- copper oxide (Cu2O) (Pn-3m), (111) facet, t_film = 10.0 Å: PBE mean distance to the nearest neighbour 1.858 Å, distance between the film's outermost nuclei 8.840 Å, shortest distance between two atoms 1.831 Å
- W-Mo compound WMo2 (Fmmm), (010) facet, t_film = 8.9 Å: PBEsol mean distance to the nearest neighbour 2.656 Å, distance between the film's outermost nuclei 6.533 Å, shortest distance between two atoms 2.652 Å
- Lu-Re-Ni-Al compound LuReNiAl (F-43m), (110) facet, t_film = 4.4 Å: PBEsol mean distance to the nearest neighbour 2.534 Å, distance between the film's outermost nuclei 3.368 Å, shortest distance between two atoms 2.489 Å
- rock-salt AgCl (001) (Fm-3m), t_film = 21.8 Å: PBEsol mean distance to the nearest neighbour 2.706 Å, distance between the film's outermost nuclei 19.24 Å, shortest distance between two atoms 2.668 Å
- indium aluminum nitride (InAlN2) (R-3m), (11-20) facet, t_film = 9.2 Å: PBEsol mean distance to the nearest neighbour 2.024 Å, distance between the film's outermost nuclei 8.042 Å, shortest distance between two atoms 1.906 Å
- mercury cadmium sulfide (HgCdS2) (P63mc), (10-10) facet, t_film = 10.8 Å: PBEsol mean distance to the nearest neighbour 2.465 Å, distance between the film's outermost nuclei 10.25 Å, shortest distance between two atoms 2.387 Å
- rutile TiO2 (110), t_film = 9.7 Å: LDA mean distance to the nearest neighbour 1.871 Å, distance between the film's outermost nuclei 8.861 Å, shortest distance between two atoms 1.816 Å
- In3NPAs (11-20) (P3m1), t_film = 4.0 Å: r²SCAN mean distance to the nearest neighbour 2.303 Å, distance between the film's outermost nuclei 2.941 Å, shortest distance between two atoms 2.068 Å
- SiSSe (P3m1), atomically thin sheet, 3 monolayers: PBE+D3(BJ) mean distance to the nearest neighbour 2.372 Å, height between the outermost atoms 14.54 Å, mean spacing of the layers 5.887 Å
- NbBiCl (P3m1), sheet, 3 layers: rev-vdW-DF2 mean distance to the nearest neighbour 2.708 Å, height between the outermost atoms 19.50 Å, mean spacing of the layers 7.691 Å
- BiSbSTe2 (C2/m), atomically thin sheet, 1L: PBE+D3(BJ) mean distance to the nearest neighbour 2.949 Å, height between the outermost atoms 7.011 Å, lattice constant a 4.166 Å, lattice constant b 7.235 Å
- MnBi (P63/mmc), (10-10) surface, 7.5 Å film: PBE mean distance to the nearest neighbour 2.784 Å, distance between the film's outermost nuclei 6.242 Å, shortest distance between two atoms 2.724 Å
- Cd2PCl (11-20) (R3m), t_film = 4.3 Å: r²SCAN mean distance to the nearest neighbour 2.466 Å, distance between the film's outermost nuclei 3.103 Å, shortest distance between two atoms 2.427 Å
- cadmium zinc selenide (CdZn4Se5) (I-4m2), (100) facet, t_film = 6.0 Å: LDA mean distance to the nearest neighbour 2.402 Å, distance between the film's outermost nuclei 4.508 Å, shortest distance between two atoms 2.366 Å
- insizwaite (PtBi2), (001) facet, t_film = 3.4 Å: PBE mean distance to the nearest neighbour 2.683 Å, distance between the film's outermost nuclei 1.101 Å, shortest distance between two atoms 2.683 Å
- orthorhombic Ni2Ge (010), t_film = 3.8 Å: PBEsol mean distance to the nearest neighbour 2.393 Å, distance between the film's outermost nuclei 2.198 Å, shortest distance between two atoms 2.356 Å